First-principles data

alpha-Al2O3, C in an interstitial position, net spin 1 μB at charge +1 and 0 μB at charge 0, in a metastable form at charge 0 by DD-r2SCAN (remark: one charge is never the lowest (negative U); one vibration describes it poorly; the carrier changes its orbital on the way; such barriers missed their lab check, and real ones can be far lower) → Eb (Marcus), electron capture, q = +1 0.33 eV, activation barrier for capture of a hole at charge 0, Marcus model 0.61 eV
sinoite (Si2N2O), Zn at the Si position, net spin 1 μB at charge -1 and 0 μB at charge -2 by HISS (remark: such barriers missed their lab check, and real ones can be far lower) → activation barrier for capture of a hole at charge -2, Marcus model 0.40 eV
m-HfO2, P at the Hf position, net spin 0 μB at charge +1 and 1 μB at charge 0, in a metastable form at charge 0 by r2SCAN meta-GGA (remark: one charge is never the lowest (negative U); the host also self-traps holes; from an extrapolated curve; such barriers missed their lab check, and real ones can be far lower) → activation barrier for capture of a hole at charge 0, Marcus model 2.29 eV
InGaZnO4 in No. 10, S at the O position, with its cations ordered, on the O site with 1 Ga + 3 In neighbours at a mean 2.15 Å, net spin 1 μB at charge +1 and 0 μB at charge 0, in a metastable form at charge +1 by r2SCAN meta-GGA (remark: one charge is never the lowest (negative U); one charge would lose its carrier to a band; from an extrapolated curve; such barriers missed their lab check, and real ones can be far lower) → Eb (Marcus), electron capture, q = +1 1.66 eV, activation barrier for capture of a hole at charge 0, Marcus model 0.16 eV
ordered Hf0.5Zr0.5O2 in No. 7, W at the Hf position, net spin 0 μB at charge +2 and 1 μB at charge +1 by HISS (remark: such barriers missed their lab check, and real ones can be far lower) → Eb (Marcus), electron capture, q = +2 0.97 eV
wurtzite GaN in P63mc, vacancy of Ga next to interstitial H, net spin 1 μB at charge +1 and 2 μB at charge 0 by HSE06 hybrid DFT (remark: the spin is unsure; may be a broken-symmetry spin state; other motions may carry the capture; such barriers missed their lab check, and real ones can be far lower) → Eb (Marcus), electron capture, q = +1 1.87 eV
diamond cubic Si in Fd-3m, Te on Si's site, net spin 1 μB at charge +1 and 0 μB at charge 0 by HISS (remark: such barriers missed their lab check, and real ones can be far lower) → Eb (Marcus), electron capture, q = +1 0.21 eV
diamond-cubic Ge, substitutional Mn dopant, net spin 3 μB at charge 0 and 4 μB at charge -1 by HISS (remark: may be a broken-symmetry spin state; such barriers missed their lab check, and real ones can be far lower) → activation barrier for capture of a hole at charge -1, Marcus model 0.12 eV
beta-Ga2O3 in No. 12, Ag at the Ga position, on the Ga site with 6 O neighbours at a mean 2.00 Å, net spin 1 μB at charge +1 and 2 μB at charge 0 by HISS (remark: the host also self-traps holes; such barriers missed their lab check, and real ones can be far lower) → activation barrier for capture of a hole at charge 0, Marcus model 0.02 eV
β-Si3N4 in P63/m, vacancy of N, on the N site with 3 Si neighbours at a mean 1.73 Å, net spin 0 μB at charge +1 and 1 μB at charge 0 by HISS (remark: such barriers missed their lab check, and real ones can be far lower) → Eb (Marcus), electron capture, q = +1 0.93 eV, classical hole trapping barrier from configuration-coordinate potential energy curves, defect charge 0 before capture 2.16 eV, activation barrier for capture of a hole at charge 0, Marcus model 1.04 eV
wurtzite AlN in P63mc, Si on Al's site, net spin 1 μB at charge 0 and 0 μB at charge -1 by HSE06 hybrid DFT (remark: one charge is never the lowest (negative U); from an extrapolated curve; such barriers missed their lab check, and real ones can be far lower) → Eb (Marcus), electron capture, q = 0 0.30 eV, activation barrier for capture of a hole at charge -1, Marcus model 2.17 eV
low quartz (SiO2), Al at the Si position, net spin 2 μB at charge +1 and 1 μB at charge 0 by r2SCAN meta-GGA (remark: one charge would lose its carrier to a band; depends on the cell's size; from an extrapolated curve; such barriers missed their lab check, and real ones can be far lower) → activation barrier for capture of a hole at charge 0, Marcus model 0.22 eV
4H-SiC, Cl at the C position paired with a C-site vacancy, on the hexagonal site of C and the hexagonal site of C, net spin 0 μB at charge +1 and 1 μB at charge 0 by HISS (remark: the carrier changes its orbital on the way; such barriers missed their lab check, and real ones can be far lower) → Eb (Marcus), electron capture, q = +1 0.00 eV, activation barrier for capture of a hole at charge 0, Marcus model 1.79 eV
3C-GaP, Ru at the Ga position, net spin 1 μB at charge 0 and 2 μB at charge -1 by HISS (remark: the spin is unsure; such barriers missed their lab check, and real ones can be far lower) → Eb (Marcus), electron capture, q = 0 0.83 eV, activation barrier for capture of a hole at charge -1, Marcus model 1.79 eV
monoclinic ZrO2, Li at the Zr position, net spin 0 μB at charge -1 and 1 μB at charge -2 by DD-r2SCAN (remark: one charge is never the lowest (negative U); one vibration describes it poorly; the host also self-traps holes; from an extrapolated curve; such barriers missed their lab check, and real ones can be far lower) → activation barrier for capture of a hole at charge -2, Marcus model 0.13 eV
zinc-blende SiGe in F-43m, C on Si's site next to a vacancy of Si, an ordered alloy, net spin 0 μB at charge 0 and 1 μB at charge -1 by HSE06 hybrid DFT (remark: the same atoms are lower as another defect; the spin is unsure; the carrier changes its orbital on the way; such barriers missed their lab check, and real ones can be far lower) → Eb (Marcus), electron capture, q = 0 0.34 eV
C in Fd-3m, Hf on C's site, net spin 1 μB at charge +1 and 0 μB at charge 0 by HSE06 hybrid DFT (remark: such barriers missed their lab check, and real ones can be far lower) → activation barrier for capture of a hole at charge 0, Marcus model 0.03 eV
zinc blende InP in No. 216, P-site vacancy, net spin 0 μB at charge +3 and 1 μB at charge +2 by DD-r2SCAN (remark: one charge is never the lowest (negative U); such barriers missed their lab check, and real ones can be far lower) → Eb (Marcus), electron capture, q = +3 0.16 eV, classical hole trapping barrier from configuration-coordinate potential energy curves, defect charge +2 before capture 0.01 eV, activation barrier for capture of a hole at charge +2, Marcus model 0.00 eV
cubic Y2O3 in Ia-3, vacancy of O, net spin 0 μB at charge 0 and 1 μB at charge -1 by r2SCAN meta-GGA (remark: from an extrapolated curve; such barriers missed their lab check, and real ones can be far lower) → Eb (Marcus), electron capture, q = 0 0.12 eV